unmodified titanium (0001), ordered monolayer of the phosphonic acid C8H19O3P (R-PO(OH)2 → RPO3H* + ½ H2, R = octyl); BEEF-vdW on rev-vdW-DF2 geometries (remark: this kind of calculation missed its lab check; r2SCAN+rVV10's magnetism here may be an artefact; at one density or more, without spin, though the layer may be magnetic; at one density or more, a packing with broken molecules is lower, so the layer may not last; at one density or more, a packing that reacted further is lower, so the layer may not last); SAM packing density with the lowest energy per adsorbate (3.37 vs 3.85 vs 4.49): 3.37 molecules/nm²
orthorhombic hafnium oxide (HfO₂) (Pca2₁, orthorhombic), pair made of silicon substituting for hafnium and the oxygen self-interstitial, charge +1, spin 1/2, about C1 symmetry, nucleus: O with 3 Hf at 1.99 to 2.07 Å, 2.38 Å from the atom with the most spin; DFT-HSE06 (remark: the electron may be partly the host's own); atomic p spin population ρp (PAW sphere): 0.028 electrons
cubic boron nitride (BN) (F-43m, cubic), nitrogen self-interstitial, overall spin moment 2 μB when the defect charge is +1, 1 μB when it is 0; DD-r2SCAN (remark: such values missed their lab check); Eem for electron capture at q = +1 (vertical, if radiative): 3.74 eV; vertical photoionization energy for electron emission from charge state 0: 5.07 eV; vertical transition energy for radiative hole capture, initial charge state 0: 1.61 eV; vertical photoionisation energy for hole release from charge state +1: 2.94 eV
first transition state in the aqueous cleavage of the Si-O bond of Si(OH)3-OSi(NH2)3 (a cluster model of silicon oxynitride) by F⁻, 3 further explicit waters, etchant at 1 mol/L, associative path; at this point: Si-F forms; B3LYP-D4/C-PCM; distance between the central Si and the leaving O: 1.630 angstrom; magnitude of the imaginary frequency ν‡: 177 cm⁻¹; d(Si–F) of the forming bond: 2.177 angstrom; angle between the forming bond and the leaving-group bond: 85 degrees
structurally amorphous Ni₆₀Al₁₅C₂₅, melt-quench structure, FM start, frozen ions, spin-up and spin-down conductivities added; PBEsol + Kubo-Greenwood (remark: this method missed its lab check on glasses; some light atoms bonded to each other; a learned potential made the glass); zero-temperature resistivity: 188 micro-ohm cm
orthorhombic titanium monosilicide (TiSi) (Pnma, orthorhombic), interstitial tin diffusion, cell edges ordered b < c < a; DFT-r2SCAN; net Bader charge of the Sn atom in the transition state: -0.88 e; magnetic moment of Sn at the transition state: 0 μ_B; defect relaxation volume in the saddle-point configuration: 33.0 Å3; shortest Sn-Si interatomic distance at the saddle point: 2.41 angstrom; shortest Sn-Ti interatomic distance at the saddle point: 2.41 angstrom
cubic InAl₃As₄ (P-43m, cubic), tantalum substituting for indium, ordered compound, μi set to the pure elements; rev-vdW-DF2 with HSE06 band edges (remark: not checked against measurements); ΔHf (EF = E_VBM + Eg/2): 2.41 eV; preferred defect charge q with the electron chemical potential at mid-gap: 1 e
amorphous In-Ga-Zn oxide (In:Ga:Zn = 2:3:1), O atom (bonded to 2 In and 1 Ga; 3.10 Å from the defect) at an O vacancy holding two H (charge 0; as two H on metals; the missing O was bonded to 2 In and 1 Ga; nearest metals Ga at 1.8 Å, In at 2.1 Å, In at 2.5 Å, Ga at 3.0 Å and Zn at 3.0 Å); HSE06 on r2SCAN geometries (remark: such values missed their lab check; a learned potential made the glass); C_Q (e²qQ/h) of ¹⁷O: 6.11 MHz
gaseous NiF(iPr-amd), name: (N,N'-diisopropylacetamidinato)fluoronickel; ωB97X-D3(BJ); net Hirshfeld charge on the Ni atom: 0.41 e; net Hirshfeld charge on the F atom: -0.37 e; net Hirshfeld charge of the N,N'-di(isopropyl)acetamidinato ligand: -0.04 e; Hirshfeld spin on Ni: 1.67; Hirshfeld spin on F: 0.10; Hirshfeld spin population on the N,N'-diisopropylacetamidinato ligand: 0.23
hexagonal palladium silicide (Pd₂Si) (P-62m, hexagonal), unsupported Ø 0.96 nm nanowire with [2-1-10] axial orientation, made, wire stoichiometry Pd₂₂Si₁₁, 33 atoms in the 1D unit cell; PBEsol + non-self-consistent spin-orbit coupling on rescaled r2SCAN geometries (remark: partly reconstructed from the ideal cut); Fermi-level DOS per atom: 0.801 states/(eV atom)
single palladium adatom at an A-type step, with its square microfacet, on Re(0001); transition-state theory on PBEsol with r2SCAN+rVV10's prefactor (remark: the same calculation in r2SCAN+rVV10 missed its lab check on barriers); k_hop,down per path (T = 25 °C): 420 s⁻¹; k_hop,down per path (T = 100 °C): 39000 s⁻¹; k_hop,down per path (T = 250 °C): 6.7e+06 s⁻¹; k_hop,down per path (T = 400 °C): 1.2e+08 s⁻¹
polar orthorhombic (Pca21) HfO₂ with Sr on 3.12% of the cation sites and W on 3.12% of the cation sites, zero stress, one Hf₃₀SrWO₆₄ special quasirandom structure (SQS); r2SCAN+rVV10; εr^S (static, mean): 22.1; clamped static relative permittivity along a (long axis): 19.7; strain-clamped static dielectric constant εbb: 24.0; ε33^S (static, polar axis c): 22.7
Pt(C₂H₅)F₅* + H* → PtF₅* + C₂H₆* on Pt(111); RPBE//rev-vdW-DF2 (remark: only an estimate, as no saddle converged); reaction barrier referenced to the separately adsorbed reactants: 1.83 eV
Si dangling bond (backed by two O and one Si) with Sb in place of the Si near the interface of SiO2 on Si0.75Ge0.25(110) strained to Si, d_int = 1.4 Å (in a-SiO₂, from interface #1); DFT-HSE06 (remark: one site in one model); total spin moment in charge state 0: 0.00 μ_B; nearest-neighbor distance of the Sb atom, to O, charge state 0: 1.936 angstrom; IAO atomic charge of Sb for the defect in charge state 0: 1.17 e
layered hexagonal (held flat) Al0.67Sc0.33N with As on 8.33% of the anion sites, stress-free, one quasi-random Al32Sc16N44As4 cell; r2SCAN+rVV10 (remark: not checked against measurements); relative energy (wurtzite phase = 0): 207.6 meV per formula unit
ZnInGaO4 (R3m), Co on Zn's site, ordered model, neutral, 3 unpaired electrons, 1e20 defects/cm³, averaged over directions; r2SCAN + T-matrix and Boltzmann transport (remark: this method missed its lab check; leaves out scattering by the defect's spin or reorientation; the real, disordered material conducts heat much less well); LTC at 300 K with the defect modelled solely by its mass difference ΔM: 23.9 W/m·K; lattice thermal conductivity κL at 300 K including only the force-constant perturbation of the defect: 23.8 W/m·K
gaseous AlO(OH), name: hydroxooxoaluminium; binary-encounter-Bethe (BEB) theory on Hartree-Fock orbitals with an ωB97M-V threshold (remark: this method missed its lab check); peak electron-impact TICS: 6.43 Å²
OH⁻ attack in water that cleaves the Ge–O bond of Ge(OH)F₂-OSiH₃ (a molecular model of SiGe oxide), 3 additional explicit water molecules, 1 M etchant, associative mechanism; ωB97M-V/SMD//B3LYP-D4 (remark: this method missed its lab check); ΔEel(separated reactants → reactant complex): -104.8 kJ/mol; electronic energy of the first transition state (Ge-O bond formation) relative to the separated reactants: -83.4 kJ/mol; ΔEel (separated reactants → INT1 adduct): -107.2 kJ/mol; ΔE(TS2, 2 H transfers) relative to separated reactants: -88.0 kJ/mol; electronic energy ΔE of intermediate 2 (adduct) referenced to the free reactants: -180.6 kJ/mol; relative electronic energy of TS3 (Ge–O bond forming, separated reactants = 0): -153.7 kJ/mol
SiO₂/4H-SiC(1-100) stack, C atom (bonded to 1 C at 1.33 Å and 3 Si at 1.97 to 1.99 Å; bonded to the added C; 0.2 Å into the 4H-SiC from the interface) at interstitial C (charge 0; 1.0 Å into the amorphous SiO2 from the interface) in a stack; r2SCAN ΔSCF on HSE06 geometries (remark: atoms' shifts narrowly missed their lab check; one small model of the interface; includes a wider rearrangement of the stack; atoms move off their sites); C 1s core-level shift (CLS) referenced to the average binding energy inside the 4H-SiC with the defect absent: 2.43 eV
Si₃Ge (space group P-4m2) in which Tl replaces 3.12% of the Ge atoms (3.8×10²⁰ cm⁻³), non-SOC calculation, ordered alloy host at its undoped r2SCAN lattice constants, periodic neutral impurity array; TASK on r2SCAN geometries (remark: the same calculation in HSE06 missed its lab check); rigid-band c-axis hole optical mass of the dopant-free host at the same carrier concentration: 0.293 mₑ; hole optical effective mass perpendicular to c from the rigid bands of the pristine host at equal carrier density: 0.296 mₑ
amorphous Si3N4 with 4.3 F and 4.3 NH per nm², N atom (bonded to 2 H and C, and to Si of the surface; donating an H bond to N) of intact adsorbed aniline, coverage 0.86 per nm²; r2SCAN ΔSCF on r2SCAN+rVV10 geometries (remark: its lab check passed, but had no case like this; one small patch, and a learned potential made the glass; the surface is metastable, as it has a lower form); N 1s core-level binding energy (CLBE, from the surface's pre-adsorption vacuum level, aligned to one measured peak): 405.57 eV; N 1s binding energy shift relative to the substrate peak: 2.75 eV; initial-state component of the N 1s binding energy shift with respect to the substrate line: 2.08 eV; N 1s final-state shift vs. the substrate line: 0.67 eV
amorphous oxide with a metal composition of In:Ga:Zn = 3:2:1, In atom (bonded to 6 O; 3.87 Å from the defect) at an O vacancy (charge 0; the missing O was bonded to 1 In and 2 Ga; nearest metals In at 1.7 Å, Ga at 1.8 Å, Ga at 2.6 Å, Ga at 3.1 Å and In at 3.8 Å); HSE06 on r2SCAN geometries (remark: such values missed their lab check, which had only other elements; a learned potential made the glass; the sign means little, as η is near 1); C_Q(¹¹⁵In): 171 MHz
AlH(CH3)2 adsorbed on Al/Co-terminated CoAl(110) precovered with 14.3 Al per nm², 0.91 nm² cell; rev-vdW-DF2 (remark: it may split as it lands); Δφ on adsorption: -0.22 eV; highest harmonic wavenumber of the adsorbate: 3008 cm⁻¹
excess fluorine atom in a-Mo₂C, most stable site in one supercell, with Mo atoms at 2.12, 2.13, 2.17 and 2.30 Å; DFT-r2SCAN (remark: a most stable site has a host atom moved to another place, and a lower one may have been missed; a learned potential made the glass); vibration frequency of the softest of the three fluorine modes in a static host: 230 cm⁻¹; intermediate of the three vibrational eigenfrequencies of the F atom in a static host: 368 cm⁻¹; ν_max of the three F modes (host fixed): 455 cm⁻¹
cubic Mo₃Al (Pm-3n, cubic); PBEsol on r2SCAN geometries; E_form: -0.24 eV per atom
α-cristobalite SiO2(101) with 4.9 single silanols per nm², band of the bend of OH bonded to Hf and Si (the lower in wavenumber of 2 such; one mode per cell) at the reacting site after the step Ta-O-H* + HfCl4 → Ta-O-HfCl3* + HCl (earlier: TaCl5 binds at O-H and loses Cl as HCl, then H2O replaces the grafted group's Cl with OH, releasing HCl (four times)), 1.6 nm² cell; r2SCAN+rVV10 (remark: not checked against measurements; the product may have lower forms; less sure, as it couples to atoms that were held); integrated IR absorption intensity per cell, polarised along the surface normal: 26 km/mol
SiH₂Cl₂ on the bare nickel (100) surface, intact molecule, surface coverage 1.04 nm^-2; r2SCAN+rVV10 (remark: at best metastable, as a reacted form is lower in r2SCAN+rVV10); d_min(Cl_ads-Ni_surf): 2.39 angstrom; largest change in d(Si–Cl) from the free to the adsorbed molecule: 0.029 angstrom; largest change in d(Si–H) from the free to the adsorbed molecule: 0.004 angstrom
bare h-La₂O₃(0001), surface O atom (bonded to H and 3 La; 0.4 Å above the adsorbate-free surface's top heavy atom) beside reacted acetylacetone (enol) (split into C5H7O2 (on La) and H (on O)), adsorbed at an areal density of 0.83/nm²; r2SCAN on r2SCAN+rVV10 geometries (remark: other products may be lower; a little less sure, as it converged slowly); final-state partial charge on O from Bader analysis, including the charge of the core hole: -0.84 e
interstitial O in amorphous In-Ga-Zn oxide (In:Ga:Zn = 2:1:2), at a site where it rests at charge 0 as a peroxide ion, with O bonded to Ga at 2.12 Å, In at 2.23 Å, and O bonded to Ga at 1.94 Å, Zn at 1.97 Å; DFT-r2SCAN (remark: a learned potential made the glass; not checked against measurements, and a related check on crystals missed; a single hole may be bound too weakly; one site in one model; includes a lasting rearrangement of the glass); correlation energy U: -0.25 eV
cubic platinum dialuminide (PtAl₂) (Fm-3m, cubic), boron interstitial defect, host Pt forced off its site and replaced there by B, exposed to 1 bar B₂H₆ + 1 bar H₂, compound formation suppressed; RPBE on rescaled r2SCAN geometries (remark: not checked against measurements; the lowest interstitial has a host atom off its site, which may take a high barrier to reach; in the undisturbed crystal it would dissolve less, bind to vacancies much more strongly and perhaps move faster; beyond the dilute limit, so only a formal value); base-10 logarithm of the solid solubility of boron at 800 °C in atoms per matrix atom: -0.7
bare Ag(111), ordered monolayer of the phosphonic acid C6H2F5O3P (R-PO(OH)2 → RPO3H* + ½ H2, R = pentafluorophenyl), 3.47 molecules per nm², 2 per cell; rev-vdW-DF2 (remark: this kind of calculation missed its lab check; such tilts were far too large); average inclination of the tails to the substrate normal: 40.5 degrees
GeS₂ in non-crystalline form, reaction Ge-S + NH3 → Ge-NH2 + H-S of one molecule with one Ge-S bond, scission of one 2.42 Å bond chosen for its low-energy product, with 2 S around the attacked germanium and 2 Ge subtending 89° at the leaving sulfur; PBE0-D3(BJ) on r2SCAN+rVV10 geometries (remark: barely checked against measurements; a learned potential made the glass; probably about 0.2 eV too low, to judge by coupled cluster on molecules; the highest of 2 saddles); E_act with respect to the molecule's most favorable state next to the bond: 0.86 eV